{"formula": "Rb2Pt3TiI6Cl6", "sg": "P-1, No. 2", "xc": "r2SCAN", "K0 [GPa]": 12}
{"formula": "nickel iron oxide (Ni6Fe10O21)", "sg": "P-3, No. 147", "xc": "r2SCAN+U", "formation energy per atom [eV per atom]": -1.5}
{"formula": "lead titanium oxide (Pb3TiO5)", "sg": "P21, No. 4", "xc": "HSE06", "theoretical minimum direct band gap [eV]": 3.79}
{"formula": "Fe2Ga2Te5", "sg": "R-3m", "xc": "r2SCAN", "volume per atom [A^3/atom]": 28}
{"formula": "HfI2Br", "sg": "C2/m, No. 12", "case": "gap: HSE06, wavelength: 589, thickness: 500", "xc": "r2SCAN with independent particles and HSE06's gap, at long wavelengths", "static refractive index in the independent-particle approximation": 2.29, "Δn(ω→0) in the IPA": 0.341}
{"formula": "HfZr3W2Re6 intermetallic", "sg": "P3m1, No. 156", "xc": "r2SCAN", "volume per atom [A^3/atom]": 18}
{"formula": "Ti3B", "sg": "I4/mmm", "xc": "r2SCAN", "largest atomic magnetic moment [Bohr magnetons]": 0.61, "magnetic polarization J [T]": 0.08, "modulus of the electron spin polarization P(EF) [%]": 6, "min(E_non-FM) − EFM [meV per magnetic atom]": -18}
{"formula": "ZnGaAlAs2S", "sg": "Imm2, No. 44", "xc": "HSE06", "theoretical minimum direct band gap [eV]": 1.27, "calculated density [g/cc]": 4.33, "energy above the convex hull of competing phases [meV/atom]": 50}
{"formula": "Y2HfSi", "sg": "Pbcm", "xc": "r2SCAN", "calculated density [g/cc]": 6.33, "energy above the convex hull of competing phases [meV/atom]": 64, "cohesion energy [eV per atom]": 5.31, "density of states at the Fermi level [per eV per atom]": 0.71}
{"formula": "FeIr", "sg": "P4/nmm", "xc": "r2SCAN", "rigidity modulus [GPa]": 118, "Young's modulus [GPa]": 304}
{"formula": "CsK6NaGe4Si4", "sg": "Pbca, No. 61", "xc": "HSE06", "theoretical minimum direct band gap [eV]": 2.24, "theoretical band gap with SOC [eV]": 2.23}
{"formula": "TlFeO(CO3)", "sg": "Pca21, No. 29", "xc": "r2SCAN+U", "theoretical band gap [eV]": 2.2}
{"formula": "CaSeO4", "sg": "C2/c", "xc": "r2SCAN", "formation energy per atom [eV per atom]": -1.5, "experiment": "CaSeO4 (phase not stated): formation enthalpy -265.25 kcal/mol (298 K)"}
{"formula": "vanadium molybdenum oxide (VMoO3)", "sg": "R3c, No. 161", "xc": "r2SCAN+U", "volume per atom [A^3/atom]": 11}
{"formula": "lead zirconium sulfide (PbZrS3)", "sg": "Pnma, No. 62", "xc": "r2SCAN", "calculated density [g/cc]": 5.32, "energy above the convex hull of competing phases [meV/atom]": -17, "cohesion energy [eV per atom]": 4.83}
{"formula": "AlPO4", "sg": "I-4", "xc": "derived from the RPA on the volume (on r2SCAN's orbitals)", "density (RPA) [g/cc]": 2.19, "experiment": "AlPO4 (berlinite, P3121): density 2.57 g/cm³"}